{"compound": "C2HgIKN2", "space_group": "Cmcm", "system": "substitutional strontium impurity at the potassium site (Sr(K)), 1 of 6 replaced", "method": "PET-MAD-S 1.6 (machine-learned potential)", "substitution energy [eV]": -2.34}
{"compound": "CoZnZr", "space_group": "P21/m", "method": "PBEsol", "cell volume per atom [Å3/atom]": 14.9}
{"compound": "FrTl2Cl3", "space_group": "I4/mmm", "system": "(100) surface, 7.0 Å film", "method": "N12-SX", "remark": "doubtful: it includes the strain energy of another functional's geometry", "E_surf [J/m^2]": 0.18}
{"compound": "Ga11Ti4Zn", "space_group": "P4mm", "method": "r²SCAN+SOC", "heat of formation [eV per atom]": -0.39}
{"compound": "BaSr2Ga2Si2", "system": "(010) film, about 12 Å thick (on the ordered crystal's own axes)", "method": "rev-vdW-DF2", "D(E) averaged from about 0.2 eV below to about 0.2 eV above EF [states/eV per atom]": 0.563}
{"compound": "Al6Fe", "space_group": "Cmcm", "system": "substitutional zinc impurity at the aluminum site (Zn(Al)) (site 2 of 3), 1 of 24 replaced", "method": "HSE06", "substitution energy [eV]": -0.01}
{"compound": "HfRh2Zn", "space_group": "P4/mmm", "system": "neutral Rh vacancy, 32-atom cell, from the pure elements", "method": "SevenNet-0 (machine-learned potential)", "formation energy E_f [eV]": 2.18}
{"compound": "CoNaNi2O6", "space_group": "C2/m", "system": "neutral oxygen vacancy defect (Vac(O)) (site 1 of 2), 30 atoms per supercell, pure elements as reference", "method": "LDA", "remark": "doubtful: it includes the strain energy of another functional's geometry", "formation energy E_f [eV]": 2.58}
{"compound": "CuTiZr", "space_group": "I4mm", "method": "r²SCAN", "heat of formation [eV per atom]": -0.12}
{"compound": "B2 CoGa", "space_group": "Pm-3m", "system": "substitutional mercury impurity at the gallium site (Hg(Ga)), 1 of 16 replaced", "method": "r²SCAN", "a-axis length [Å]": 2.863, "mean dopant-site bond length (CN = 8) [Å]": 2.570, "per-atom volume change ΔV/V0 [%]": 2.038}
{"compound": "Y2IrNi", "space_group": "P21/m", "method": "r²SCAN", "theoretical energy band gap [eV]": 0.00}
{"compound": "AgIn2PTe2", "space_group": "I-4m2", "method": "PBEsol", "remark": "doubtful: it relaxed to a cell whose proportions differ from the given one's by over 8%", "compression modulus [GPa]": 51}
{"compound": "In2MnS6Zr2(0 1 0) surface", "space_group": "C2/m", "system": "t_film = 16.3 Å", "method": "HSE06", "remark": "not the ground state", "net spin moment [Bohr magnetons per atom]": 0.45}
{"compound": "Li2SiF6 (lithium fluorosilicate)", "space_group": "P321", "method": "SevenNet-l3i5+D3(BJ) (machine-learned potential)", "cell volume per atom [Å3/atom]": 9.9}
{"compound": "Nb3Ge2", "space_group": "P4/mbm", "system": "(100) surface, 13.6 Å film", "method": "LDA", "D(E) averaged from about 0.2 eV below to about 0.2 eV above EF [states/eV per atom]": 0.659}
{"compound": "ordered Zr0.5Ti0.5TaSi4", "space_group": "C2", "system": "substitutional vanadium impurity at the tantalum site, 1 of 6 replaced", "method": "PBEsol", "substitution energy [eV]": 0.11}
{"compound": "SrAu3", "space_group": "R-3m", "system": "(11-20) surface, 7.0 Å film", "method": "HSE06", "WF [eV]": 3.93}
{"compound": "CuNiV2", "space_group": "P4/mmm", "system": "neutral antisite vanadium on the nickel sublattice, 36 atoms per supercell, pure elements as reference", "method": "MACE-MPA-0 (machine-learned potential)", "formation energy E_f [eV]": 0.63}
{"compound": "F6KMnRb(1 1 0) surface", "space_group": "F-43m", "system": "t_film = 5.9 Å", "method": "PBEsol", "E_surf [J/m^2]": 0.15}
{"compound": "Li2O", "space_group": "Pnma", "system": "(010) surface, 9.3 Å film", "method": "optB88-vdW", "conduction band minimum below the vacuum level [eV]": 1.55}
{"compound": "PdSrTe", "space_group": "P-6m2", "method": "PBEsol", "second-order elastic constant C33 [GPa]": 68.46, "second-order elastic constant C44 [GPa]": 25.47, "polycrystalline Poisson's ratio ν (Hill average)": 0.299, "longitudinal acoustic velocity (polycrystalline average) [km/s]": 3.757, "isotropic aggregate VS [km/s]": 2.012, "θD from elastic constants [K]": 226.8}
{"compound": "SrCo2Ga5", "space_group": "Immm", "method": "PBEsol", "D(E) averaged from about 0.4 eV below to about 0.4 eV above EF [states/eV per atom]": 0.609}
{"compound": "PdTiZn2(1 1 0) surface", "space_group": "F-43m", "system": "t_film = 10.8 Å", "method": "HSE06", "D(E) averaged from about 0.2 eV below to about 0.2 eV above EF [states/eV per atom]": 0.307}
{"compound": "PdAu3Cu2In3", "space_group": "P-62m", "system": "neutral B interstitial, 27-atom cell", "method": "r²SCAN", "D(E) averaged from about 0.4 eV below to about 0.4 eV above EF [states/eV per atom]": 0.271}
{"compound": "CsF4Fe", "space_group": "P4/nmm", "method": "SCAN+rVV10", "remark": "not the ground state", "largest on-site spin moment [μ_B]": 4.304}
{"compound": "VOF2", "space_group": "Imm2", "system": "sheet, 2 layers", "method": "r²SCAN+D3(BJ)", "net spin moment [Bohr magnetons per atom]": 0.25}
{"compound": "Al3Ir2RhZr3", "space_group": "P31m", "system": "neutral carbon interstitial (C(i)), 27-atom simulation cell", "method": "HSE06", "D(E) averaged from about 0.4 eV below to about 0.4 eV above EF [states/eV per atom]": 0.424}
{"compound": "S2Se5Y5", "space_group": "C2/m", "method": "mBEEF", "D(E) averaged from about 0.4 eV below to about 0.4 eV above EF [states/eV per atom]": 0.171}
{"compound": "ordered GaTe0.5Se0.5", "space_group": "Pnma", "system": "2D slab, N = 2 layers", "method": "r²SCAN+rVV10", "orientationally averaged effective hole mass (harmonic average) [m0]": 2.171}
{"compound": "Ba2BiCa2SSb", "space_group": "I4mm", "method": "PBEsol", "heat of formation [eV per atom]": -1.38}
{"compound": "PtS2Se2V", "space_group": "C2/m", "system": "2D slab, N = 2 layers", "method": "LDA", "net spin moment [Bohr magnetons per atom]": 0.10}
{"compound": "Al4CoPt2(0001) surface", "space_group": "R-3m", "system": "t_film = 13.5 Å", "method": "r²SCAN+SOC", "remark": "doubtful", "WF [eV]": 4.32}